DFT results

compound  space group  system  theory  remark  result
SnAl2Se  No. 122  -  r2SCAN  -  interband spacing to the next-higher band at the electron band edge 0.20 eV; minimum splitting between the top two valence bands near the VBM 0.00 eV; smallest principal effective mass of holes 1.05 mₑ; highest hole effective mass in any crystal direction 1.14 mₑ; splitting between the spin-up and spin-down valence band maxima 0.00 eV; separation ΔE between the top valence band and the next lower band at the hole band edge 0.23 eV
V24Al7SbO72  No. 2  -  r2SCAN  -  atomic volume 15 Å3/atom
V5Ga2C3  R-3m  -  PBEsol  -  ΔH_f -0.6 eV/atom
SnIn4Se4  No. 205  -  r2SCAN+rVV10  -  hydrogenic donor binding energy 11.3 meV; effective donor Bohr radius a_D 48.0 Å; static dielectric constant for point-charge screening 13.2
GaScO3  No. 12  -  G0W0@r2SCAN  -  computed electronic energy gap E_g in the G0W0 approximation 6.05 eV
InMg2AgTe4  No. 121  -  an optimally tuned hybrid (PBE-based)  -  tuned short-range Fock exchange fraction α 36.9 %; quadratic spread of the Wannier function used to tune the functional 3.05 Å²
MoTaN  No. 129  -  r2SCAN  -  ΔH_f -0.9 eV/atom
SnZnF4  No. 2  -  r2SCAN+rVV10  -  particle elongation (Gibbs–Wulff construction) 1.2; Wulff shape flatness 1.352; area fraction of the dominant facet family in the Wulff shape 30 %; weighted surface energy of the Wulff shape 0.44 J/m^2; E_form (5 nm NP) -2.471 eV/atom; sphericity Ψ of the equilibrium particle shape 0.90
ZrScP  No. 62  -  r2SCAN  -  weighted surface energy of the Wulff shape 1.433 J/m^2; area fraction of the dominant facet family in the Wulff shape 27 %; Wulff shape flatness 1.1; particle elongation (Gibbs–Wulff construction) 1.05; sphericity Ψ of the equilibrium particle shape 0.96; E_form (5 nm NP) -0.950 eV/atom
Hg5PdPr  No. 123  (102)-oriented surface  r2SCAN  perhaps lowered by a distortion  γ_surf 0.7 J/m^2
Ge2SiO6  Ibam  -  r2SCAN  with most of the surface rearranged  particle elongation (Gibbs–Wulff construction) 1.02; Wulff shape flatness 1.09; area fraction of the dominant facet family in the Wulff shape 54 %; weighted surface energy of the Wulff shape 1.033 J/m^2; E_form (5 nm NP) -2.011 eV/atom; sphericity Ψ of the equilibrium particle shape 0.88
CoFe5  No. 65  -  r2SCAN  -  maximum on-site magnetic moment 2.89 μB; net magnetization 2.53 T; abs(P(E_F)) 53 %; min(E_non-FM) − E_FM 123 meV per magnetic atom
Ca2CoTeO6  P21/c  -  r2SCAN+U  -  ρ 5.11 g/cc; energy relative to competing phases -16 meV per atom
cadmium cyanamide (CdCN2)  No. 166  -  HSE06  -  computed E_g (direct) 3.75 eV
InHgAsSe  No. 160  -  HSE06  -  computed VBM–CBM gap 0.2 eV
GaSiO3  I41/a  -  r2SCAN  -  ΔH_f -2.4 eV/atom